At the LAK on r²SCAN geometries level, an O atom (neighbours Zn at 1.95 Å (which has 4 O), In at 2.09 Å (5 O), In at 2.11 Å (5 O); 2.64 Å from the defect) at an O vacancy (charge +1; the missing O was bonded to 2 In and 1 Zn; nearest metals In at 1.9 Å, In at 2.0 Å, Zn at 2.1 Å, Zn at 3.4 Å and Zn at 3.4 Å) in amorphous In-Zn oxide (In:Zn = 1:1) (remark: a learned potential made the glass; it may ionize in a larger cell; this form is never the stable one in HSE06) shows a s-orbital spin population in the atom's PAW sphere of 0.006 electrons and a p-electron spin moment of the atom within its PAW sphere of 0.036 electrons. At the LAK on r²SCAN geometries level, an H atom (neighbours Zn at 1.68 Å (which has 3 O), Ga at 1.95 Å (4 O); nearest O at 2.62 and 2.69 Å) at interstitial H (charge 0; as H on metal; nearest metals Zn at 1.7 Å, Ga at 2.0 Å, Zn at 3.3 Å, Zn at 3.7 Å and In at 3.7 Å) in a-InGaZnO4 at a low density of 4.75 g/cm³ (remark: a learned potential made the glass; the structure isn't a minimum in HSE06; this form is never the stable one in HSE06) shows a s-orbital spin population in the atom's PAW sphere of 0.128 electrons. At the r2SCAN meta-GGA level, a Zn atom (neighbours O at 1.96, 1.99, 2.00 and 2.02 Å; nearest metal Ga at 2.94 Å; 4.1 Å from the defect) at interstitial H (charge 0; as H on metal; nearest metals Zn at 1.7 Å, Zn at 1.7 Å, Zn at 2.4 Å, Ga at 3.0 Å and Ga at 3.3 Å) in amorphous Ga-Zn-O with Ga:Zn = 1:5 (remark: a learned potential made the glass; this form is never the stable one in HSE06) shows a s-orbital spin population in the atom's PAW sphere of -0.002 electrons, a p-electron spin moment of the atom within its PAW sphere of 0.001 electrons and a spin-up minus spin-down d occupation in the atom's PAW sphere of 0.007 electrons. According to r2SCAN meta-GGA, a Ga atom (neighbours O at 1.88, 1.89, 1.90, 2.01 and 2.09 Å; nearest metal Ga at 2.80 Å; 4.26 Å from the defect) at an O vacancy (charge +1; the missing O was bonded to 2 Ga; nearest metals Ga at 1.8 Å, Ga at 1.9 Å, Ga at 2.6 Å, Ga at 3.6 Å and Ga at 3.6 Å) in amorphous Ga2O3 (remark: a learned potential made the glass; the structure isn't a minimum in HSE06; this form is never the stable one in HSE06) has a s-orbital spin population in the atom's PAW sphere of 0.001 electrons, a p-electron spin moment of the atom within its PAW sphere of 0.002 electrons and a spin-up minus spin-down d occupation in the atom's PAW sphere of 0.001 electrons.